Simulation summary

compound; symmetry; functional; result
TiPd7Cu4; P-3m1, trigonal; r2SCAN meta-GGA; "average Bader charge of Ti 1.60 e; average Bader charge of Pd -0.34 e; average Bader charge of Cu 0.20 e"
Zr4ON3F5; P2_1/c, monoclinic; r2SCAN meta-GGA; r2SCAN-calculated gap in the absence of spin-orbit effects 2.83 eV
CaZn10Al2; Fmmm, orthorhombic; r2SCAN meta-GGA; "ε_2^inter(3 eV) 13; ε_2^inter(5 eV) 3.3"
KIn2Br3; I4/mmm, tetragonal; r²SCAN+rVV10; "first-neighbor distance r(K–Br) 3.22 Å; first-neighbor distance r(In–Br) 3.27 Å"
LaCeGeI2; P3m1, trigonal; r²SCAN+rVV10; hole effective mass in the ab plane 44 m0
Ca2IrPtGe4; Amm2, orthorhombic; r2SCAN meta-GGA; "unscreened Drude plasma energy 4.68 eV; lowest bare plasma energy over all polarisations 4.07 eV; lowest bulk plasmon energy 16.51 eV; solar-weighted absorptance of an optically thick sample 46 %; daylight transmittance of a 10 nm film 33 %; spectral extent of optical hyperbolicity 0.00 eV"
Na4P2Se6; C2/m; r²SCAN+rVV10; theoretical minimum direct band gap 2.40 eV
Sc6FeBi2; P-62m, hexagonal; r2SCAN meta-GGA; "saturation magnetization 0.045 T; spin polarization at the Fermi level 62 %"
BaTi10O20; P-1; r²SCAN+U; formation energy from the elements -3.31 eV/atom
BaSm2PtO5; P4/mbm, tetragonal; r2SCAN meta-GGA; "m_e* (∥ ab) 0.76 m0; electron effective mass m_e* along the c direction 1.1 m0"
Ba2Zn2Al3; C2/m, monoclinic; r2SCAN meta-GGA; D(E_F) 0.59 per eV per atom
Cs3NpS4; Cmmm; r²SCAN+rVV10; "first-neighbor distance r(Np–S) 2.48 Å; first-neighbor distance r(Cs–S) 3.32 Å"
Sr2MgZn2; Immm, orthorhombic; r2SCAN meta-GGA; theoretical band gap E_g 0.00 eV
Pd7Bi2SbAs2; I4/mmm, tetragonal; r2SCAN meta-GGA; "per-atom electron population of the occupied As(4p) states 3.4; barycentre of the filled part of the As 4p band referenced to the Fermi energy -3.88 eV"
CoNi6Rh; P4/mmm; r2SCAN meta-GGA; "elastic constant C11 303 GPa; elastic constant C12 167 GPa; elastic constant C13 182 GPa; elastic constant C33 306 GPa; elastic constant C44 147 GPa; elastic constant C66 130 GPa"
KCd2Zn2P3; R-3m; r2SCAN meta-GGA; formation energy from the elements -0.30 eV/atom
La4ON2; R-3m; r²SCAN+rVV10; cell volume per atom 21.2 Å³/atom
Sr6CaY2Cu6Ga3O21; Cc; r2SCAN meta-GGA; D(E_F) 0.091 per eV per atom
NaZn2BO4; I-42m, tetragonal; r2SCAN meta-GGA; "energy above the convex hull 33 meV atom⁻¹; energy of cohesion 4.70 eV/atom; density ρ 4.76 g/cm³"
KCe2Br6; C2/m, monoclinic; r²SCAN+U; "depth of the other spin channel's band edge below the valence band maximum 4.49 eV; opposite-spin CBM relative to the overall CBM 0.59 eV"
Ti2PdPt2; P4/mbm, tetragonal; r2SCAN meta-GGA; ⟨ε_2^inter⟩ (800–2500 nm) 52
Ag8In2Ga; C2/m, monoclinic; r2SCAN meta-GGA; "per-atom electron population of the occupied Ga(4s) states 1.5; barycentre of the filled part of the Ga 4s band referenced to the Fermi energy -6.35 eV; per-atom electron population of the occupied Ga(4p) states 2.6; barycentre of the filled part of the Ga 4p band referenced to the Fermi energy -3.25 eV"
ZrPd7Al2; I4/mmm, tetragonal; r2SCAN meta-GGA; "unscreened Drude plasma energy 3.46 eV; lowest bare plasma energy over all polarisations 2.19 eV; lowest bulk plasmon energy 8.94 eV; solar-weighted absorptance of an optically thick sample 42 %; daylight transmittance of a 10 nm film 14 %; spectral extent of optical hyperbolicity 0.00 eV"
Ba(IO3)F; P21/c; r²SCAN+rVV10; "magnitude of the I quadrupole coupling constant 929 MHz; highest zero-field quadrupole resonance frequency of the I nuclei 279 MHz; electric field gradient (EFG) V_zz at fluorine nuclei -0.75 ×10²¹ V/m²; (V_xx − V_yy)/V_zz at the F site 0.38"